With DFT-PBEsol, we obtain for tetragonal Zn3RuHf4 (P4/mmm) a DOS near E_F (about ±0.2 eV) of 0.394 states/eV per atom, a VRH shear modulus G of 59.36 GPa, an aggregate Young's modulus Y (VRH) of 156.5 GPa, an elastic modulus C11 of 203.1 GPa, an elastic modulus C12 of 118.1 GPa and an elastic modulus C13 of 120.9 GPa. With DFT-r2SCAN, we obtain for cubic Pd2Si (Fm-3m) a DOS near E_F (about ±0.2 eV) of 0.558 states/eV per atom and a mean Fermi velocity ⟨v_F⟩ of 5.852 10⁵ m/s. With DFT-PBEsol, we obtain for hexagonal AgDySi (P-62m) (remark: doubtful: the average over energy may be far from the value at the Fermi level itself, and can even change the other way) a DOS near E_F (about ±0.2 eV) of 2.655 states/eV per atom. Calculations on the (100) surface of BaCuSn (P4/nmm) (9.4 Å film) with DFT-r2SCAN (remark: doubtful) yield a DOS near E_F (about ±0.2 eV) of 0.630 states/eV per atom. Calculations on the (110) face of B2 ZnRh (t_film = 10.5 Å) with BLYP (remark: doubtful: the k-mesh, or the interpolation on it, may be too coarse) yield a DOS near E_F (about ±0.2 eV) of 0.830 states/eV per atom. With DFT-HSE06, we obtain for the (10-10) surface of Sc2SiTe (R-3m) (4.5 Å film) a DOS near E_F (about ±0.2 eV) of 0.407 states/eV per atom. With MS-B86bl, we obtain for the (100) face of tetragonal Rh2SrSiAs (I4mm) (t_film = 4.1 Å) (remark: doubtful) a DOS near E_F (about ±0.2 eV) of 0.500 states/eV per atom. With HSE03, we obtain for the (001) face of monoclinic Al5Ni2 (C2/c) (t_film = 9.9 Å) a DOS near E_F (about ±0.2 eV) of 0.316 states/eV per atom.